r2SCAN meta-GGA predicts that Hf3Co2Ni4Si6 (C2/m) has a N(E) within ~0.4 eV of EF of 0.396 states/eV per atom, a DOS spin polarization near EF of -6.76 % and a largest local spin magnetic moment μ_spin of 1.014 μB. MS-B86bl gives a substitutional Cs impurity at the Ba site (Cs_Ba) in Ba4Sb3 (I-43d) (1 in 16) a N(E) within ~0.4 eV of EF of 1.009 states/eV per atom. MS2 gives InGa4AlAs2N4 (P1) (remark: doubtful: it includes the strain energy of another functional's geometry) a mixing energy relative to InGa4AlN6 and InGa4AlAs6 in the P3 structure of 116.0 meV atom⁻¹. r2SCAN meta-GGA gives a neutral F vacancy (V_F) (site 1 of 3) in CuZnF5 (C2/c) (28-atom cell) (remark: not the ground state) a total magnetic moment per cell of 5 μB and a largest local spin magnetic moment μ_spin of 1.197 μB. DFT (PBEsol) predicts that S substituting for Te (site 6 of 6) in Be2HgZn3Te6 (Cm) (1 in 18) has an energy of substitution of -0.6 eV. DFT (PBEsol) gives YZr2Ga (Cmcm) a frequency of the lowest Γ-point optical mode (negative values denote imaginary frequencies) of 66.58 cm⁻¹. PET-OMat-S (machine-learned potential) gives In2GaAlTe4 (100) (C2) (7.0 Å film) a surface formation energy of 0.2 J/m^2. r2SCAN meta-GGA gives Y3Ag2In (101) (P4/mmm) (13.7 Å film) a mean nearest-neighbour (NN) spacing of 3.078 Å, a slab thickness between the outermost nuclei of 12.38 Å and a shortest interatomic distance of 2.982 Å. r2SCAN meta-GGA predicts that a neutral Co vacancy (next to 2 Fe and 6 Mn) in Mn5FeCo6 (Cmmm) (36-atom cell) has a mean outward NN displacement Δr around the defect of -0.062 Å and a largest displacement of a host atom of 0.079 Å. SevenNet-l3i5 (machine-learned potential) predicts that In5Te2Se2S (11-20) (R3m) (8.3 Å film) has a surface formation energy of 0.1 J/m^2. r2SCAN meta-GGA predicts that a neutral Te vacancy (site 4 of 4) in Pb6Sn2Se3Te5 (Amm2) (32-atom cell, from the pure elements) has a formation energy of 2.2 eV. r2SCAN meta-GGA predicts that a substitutional Cs impurity at the Ba site (Cs_Ba) in Ruddlesden-Popper Ba2ZrO4 (I4/mmm) (1 in 10) has an energy of substitution of 4.8 eV. r²SCAN+rVV10 gives a neutral Co vacancy (V_Co) in TaMnCo2 (Fm-3m) (32-atom cell) a N(E) within ~0.4 eV of EF of 0.462 states/eV per atom, a DOS spin polarization near EF of 67.80 %, a total magnetic moment per cell of 45.09 μB and a largest local spin magnetic moment μ_spin of 3.623 μB. LAK predicts that mullite-type Bi2Al4O9 has a calculated maximum gap around the Fermi energy of 3.410 eV and a calculated energy gap between occupied and unoccupied states of 3.410 eV. DFT (PBEsol) gives a neutral In vacancy (V_In) in LaRhIn (P31m) (27-atom cell, from the pure elements) a formation energy of 2.0 eV. DFT (PBEsol) predicts that a neutral Si vacancy (V_Si) (site 5 of 5) in GeSi5 (P-6m2) (48-atom cell, Si-rich) (remark: doubtful: the cell, or its vacuum, may be too small for this result) has a formation energy of 2.6 eV.